DFT results

Crystal; Symmetry; Method; Result
tetragonal Mn3 Pt1; P-4m2, tetragonal; r2SCAN; "max. phonon frequency 259 cm⁻¹; ⟨ω_ph⟩ 165 cm⁻¹; equivalent Debye temperature for the first phonon frequency moment 317 K; largest gap in the phonon spectrum 0 cm⁻¹; phonon zero-point energy E_ZP 30.7 meV atom⁻¹; constant-volume specific heat capacity at 298 K 0.262 J/g·K"
rhombohedral Ca2 O16 Zr7; R-3, rhombohedral; r2SCAN; "max. phonon frequency 788 cm⁻¹; ⟨ω_ph⟩ 356 cm⁻¹; equivalent Debye temperature for the first phonon frequency moment 683 K; largest gap in the phonon spectrum 28 cm⁻¹; phonon zero-point energy E_ZP 66.2 meV atom⁻¹; constant-volume specific heat capacity at 298 K 0.492 J/g·K"
TaO2; I41/a; r2SCAN; "max. phonon frequency 791 cm⁻¹; ⟨ω_ph⟩ 353 cm⁻¹; equivalent Debye temperature for the first phonon frequency moment 677 K; largest gap in the phonon spectrum 82 cm⁻¹; phonon zero-point energy E_ZP 65.6 meV atom⁻¹; constant-volume specific heat capacity at 298 K 0.270 J/g·K"
Mg2In2SeS4; P-3m1; r2SCAN+rVV10; "max. phonon frequency 406 cm⁻¹; ⟨ω_ph⟩ 198 cm⁻¹; equivalent Debye temperature for the first phonon frequency moment 381 K; largest gap in the phonon spectrum 32 cm⁻¹; phonon zero-point energy E_ZP 36.9 meV atom⁻¹; constant-volume specific heat capacity at 298 K 0.422 J/g·K"
monoclinic titanium tetrafluoride (TiF4); C2/c, monoclinic; r2SCAN+rVV10; "max. phonon frequency 851 cm⁻¹; highest Γ-point LO phonon wavenumber 851 cm⁻¹; ⟨ω_ph⟩ 325 cm⁻¹; equivalent Debye temperature for the first phonon frequency moment 624 K; largest gap in the phonon spectrum 123 cm⁻¹; phonon zero-point energy E_ZP 60.5 meV atom⁻¹"
NaBiCu2F8; I422; r2SCAN; "max. phonon frequency 556 cm⁻¹; highest Γ-point LO phonon wavenumber 547 cm⁻¹; ⟨ω_ph⟩ 243 cm⁻¹; equivalent Debye temperature for the first phonon frequency moment 466 K; largest gap in the phonon spectrum 28 cm⁻¹; phonon zero-point energy E_ZP 45.1 meV atom⁻¹"
trigonal calcium iodide (CaI2); P-3m1, trigonal; r2SCAN+rVV10; "max. phonon frequency 229 cm⁻¹; highest Γ-point LO phonon wavenumber 229 cm⁻¹; ⟨ω_ph⟩ 103 cm⁻¹; equivalent Debye temperature for the first phonon frequency moment 198 K; largest gap in the phonon spectrum 59 cm⁻¹; phonon zero-point energy E_ZP 19.2 meV atom⁻¹"
tetragonal Cu1 In1 Si1 Te4; I-4, tetragonal; r2SCAN+rVV10; "max. phonon frequency 370 cm⁻¹; highest Γ-point LO phonon wavenumber 360 cm⁻¹; ⟨ω_ph⟩ 141 cm⁻¹; equivalent Debye temperature for the first phonon frequency moment 270 K; largest gap in the phonon spectrum 123 cm⁻¹; phonon zero-point energy E_ZP 26.1 meV atom⁻¹"
monoclinic Hg3 S4 Tl2; C2/c, monoclinic; r2SCAN+rVV10; "max. phonon frequency 352 cm⁻¹; ⟨ω_ph⟩ 128 cm⁻¹; equivalent Debye temperature for the first phonon frequency moment 246 K; largest gap in the phonon spectrum 47 cm⁻¹; phonon zero-point energy E_ZP 23.8 meV atom⁻¹; constant-volume specific heat capacity at 298 K 0.188 J/g·K"
gamma-yttrium pyrosilicate; P2_1/c, monoclinic; r2SCAN; "max. phonon frequency 1151 cm⁻¹; highest Γ-point LO phonon wavenumber 1151 cm⁻¹; ⟨ω_ph⟩ 451 cm⁻¹; equivalent Debye temperature for the first phonon frequency moment 865 K; largest gap in the phonon spectrum 163 cm⁻¹; phonon zero-point energy E_ZP 83.9 meV atom⁻¹"
monoclinic S1 Sc2 Se2; C2/m, monoclinic; r2SCAN; "max. phonon frequency 357 cm⁻¹; highest Γ-point LO phonon wavenumber 357 cm⁻¹; ⟨ω_ph⟩ 185 cm⁻¹; equivalent Debye temperature for the first phonon frequency moment 355 K; largest gap in the phonon spectrum 0 cm⁻¹; phonon zero-point energy E_ZP 34.4 meV atom⁻¹"
monoclinic F1 Nb3 O7; Cm, monoclinic; r2SCAN; "max. phonon frequency 999 cm⁻¹; highest Γ-point LO phonon wavenumber 990 cm⁻¹; ⟨ω_ph⟩ 380 cm⁻¹; equivalent Debye temperature for the first phonon frequency moment 729 K; largest gap in the phonon spectrum 0 cm⁻¹; phonon zero-point energy E_ZP 70.7 meV atom⁻¹"